With r²SCAN+rVV10, we obtain for the reaction Si-O + H2O → Si-OH + H-O of one molecule with one Si-O bond in organosilicate glass (SiCOH) in porous form (methyl:Si = 2:3, cell formula Si27C18O45H54) (one 1.63 Å bond chosen for a low-energy final state, first coordination shell 3 O + 1 C around the attacked Si and 2 Si around the leaving O, whose bond angle is 160°) (remark: the glass is a bond-switching model; rough, as the saddle's unstable mode wasn't resolved) a zero-point vibrational energy (ZPVE) correction to the saddle-point energy relative to the free molecule and the gas-free glass of 0.04 eV.
With rev-vdW-DF2//r²SCAN+rVV10, we obtain for the reaction [CH3S]* + HfCl4 → Cl* + [CH3S]HfCl3 at a full inhibitor layer of methanethiol (bound by MeSH → CH3S* + ½ H2; 6.1 per nm²) on bare Cu(111) surface (lateral cell area: 1.48 nm²) (remark: not checked against measurements; from a constrained structure, not a true saddle) a transition-state energy referenced to the reactants at infinite separation of -0.17 eV and an activation barrier from the adsorbed state of 0.55 eV.
With DFT-PBEsol, we obtain for CoSi2 (cobalt disilicide) (space group #225) (CaF2 prototype, tensile axis ∥ [111], constant hydrostatic P = 8 GPa, other σ_ij relaxed, σ = ε = 0 under pressure alone) (remark: past the first instability in r2SCAN) a tensile Cauchy stress σ at a strain of 25% of 37.3 GPa, a tensile Cauchy stress σ at a strain of 27.5% of 39.1 GPa, a tensile Cauchy stress σ at a strain of 30% of 39.4 GPa, a tensile Cauchy stress σ at a strain of 32.5% of 38.7 GPa and a tensile Cauchy stress σ at a strain of 35% of 36.9 GPa.
Calculations on CaSi (space group Cmcm) (stoichiometric crystal) with r²SCAN + transition-state theory with r²SCAN vibrations (remark: this method missed its lab check on diffusion in compounds; a lower path may exist; uses lower magnetic states in which it wasn't relaxed) yield a local Arrhenius slope at 300 °C, as an activation energy, of the net-transport (not tracer) diffusivity of Si in the a direction of 3.17 eV, a lg D of Si parallel to a at 100 °C, mass-transport diffusivity rather than tracer diffusivity, D in cm² s⁻¹ of -43.1, a lg D of Si parallel to a at 300 °C, mass-transport diffusivity rather than tracer diffusivity, D in cm² s⁻¹ of -28.1, a lg D of Si parallel to a at 400 °C, mass-transport diffusivity rather than tracer diffusivity, D in cm² s⁻¹ of -24.0, a pre-exponential term D_0 of Si diffusion along [100] (net transport, not tracer) of 0.5 cm²/s and an a-axis diffusion activation volume of Si for net transport, not tracer diffusion of 0.15 atomic volumes.
Calculations on W(OH)F4(ads) on W(110) with r²SCAN+rVV10//rev-vdW-DF2 (remark: the same calculation in rev-vdW-DF2 missed its lab check) yield a formation energy (reference phases: W(s), HF(g), H2O(g), H2(g)) of -5.49 eV.
With r²SCAN-D4//ωB97X-D3(BJ), we obtain for the gas-phase electron-impact dissociative ionization e + GeCl(NH2) → Ge(NH2)⁺ + Cl + 2e (remark: not checked against measurements) a thermochemical onset at 0 K of 11.18 eV.
Calculations on the gas-phase dissociative ionization e⁻ + Ru(CO)3(CNMe) → Ru(CO)2(CNMe) + CO⁺ + 2 e⁻ (CNMe: methyl isocyanide) with PBE0-D3(BJ)//ωB97X-D3(BJ) (remark: not checked against measurements) yield a thermochemical onset at 0 K of 15.89 eV.
Calculations on an O atom (neighbours Ga at 2.05 Å (which has 6 O), In at 2.13 Å (6 O), In at 2.15 Å (5 O), In at 2.19 Å (6 O)) in amorphous 10:1:1 indium-gallium-zinc oxide (pristine, quenched model 3) with r²SCAN ΔSCF (remark: not checked against measurements; a learned potential made the glass) yield an E_B(O 1s) − ⟨E_B(O 1s, defect-free film)⟩ of 0.37 eV.
With ωB97M-V//r²SCAN+rVV10, we obtain for the reaction N-H* + Ru(tmm)(CO)3 → N-Ru(CO)3(tmm·H)* (Ru(tmm)(CO)3 = tricarbonyl(trimethylenemethane)ruthenium) at a full inhibitor layer of dichlorodimethylsilane (bound by SiMe2Cl2 + H* → SiC2H6Cl* + HCl; 2.6 per nm²), less one molecule per cell, on NH2/NH-terminated amorphous Si3N4 (4.3 NH2/nm², 4.3 NH/nm²) (lateral cell area: 1.16 nm²) (remark: not checked against measurements; its edge-sharing tetrahedra may be unusually reactive; one patch of a glass that a learned potential made; the slab has a lower form) a ΔE_r for forming the adsorbed products from the non-interacting reactants of -0.09 eV.
Calculations on substitutional H on the N site in wurtzite gallium nitride (space group #186) (neutral, off-site H, vacancy–interstitial-like, defect concentration 1×10²⁰ cm⁻³, directionally averaged) with HSE06 (partly with r²SCAN force constants) + T-matrix and Boltzmann transport (remark: the same calculation in r2SCAN missed its lab check; from a small supercell, whose images affect the defect strongly) yield a relative reduction in κ_ph (300 K) of 65 % and an increase in thermal resistivity at 300 K of 7.7 m K/kW.
Calculations on the reaction O-H* + benzaldehyde → O-(benzaldehyde·H)* on amorphous Al2O3 with 7.2 OH per nm² (1.11 nm² cell) with HSE06-D3(BJ)//r²SCAN+rVV10 (remark: not checked against measurements; one patch of a glass that a learned potential made; other bonds change too; the path is probably at a poor site; the slab has a lower form) yield a reaction energy from the separated reactants to the adsorbed products, with the surface annealed of -1.14 eV.
With r²SCAN+rVV10//rev-vdW-DF2, we obtain for the elementary step CH3C(C)C(CH2)CH2* + O* → CH3C(C)C(CH)CH2* + OH* on Ru(10-15) (remark: not checked against measurements) a ΔE_r (each adsorbed species calculated separately) of 0.58 eV.